r2SCAN with HSE06 band edges gives Pr on Dy's site in RbDyO2 [R-3m] (in the growth that favours it most) a formation energy (EF = Eg/2) of 0.12 eV. r2SCAN gives orthorhombic TaPd2 [Immm] a DOS at EF with SOC of 0.57 per eV per atom.